First-principles data

HSE06 ΔSCF on r2SCAN geometries predicts that an O atom (of a hydroxyl; neighbours Ga at 1.89 Å (which has 5 O), In at 2.27 Å (6 O), Ga at 2.31 Å (5 O); H at 1.002 Å; 1.0 Å from the defect) at interstitial H (charge +1; as a hydroxyl; nearest metals Ga at 2.5 Å, Ga at 2.6 Å, Ga at 2.7 Å, In at 2.8 Å and Zn at 2.8 Å) in amorphous InGaZnO$_{4}$ quenched at 270 K/ps (remark: a learned potential made the glass; without the cell's charged background, about 0.2 eV higher per unit of positive charge) has a core-level O 1s binding-energy shift (relative to its element's mean in the defect-free film) of 1.27 eV. PBEsol ΔSCF on r2SCAN+rVV10 geometries gives an O atom (bonded to S) of intact adsorbed MeSO3H on dehydrated a-SiO$_{2}$ (strained, exposed Si sites, 1.4 free OH nm⁻²) (at a coverage of 0.69/nm²) (remark: not checked against measurements; one small patch, and a learned potential made the glass; the surface is metastable, as it has a lower form; at best metastable, as a reacted form is lower) a core-level O 1s binding-energy shift (relative to O bonded to S in gaseous MeSO3H) of 0.43 eV.